According to DFT (PBEsol), TaSi3C4 (#6) has a mean distance d_avg of the 2 nearest atoms from the Ta site of 2.125 angstrom.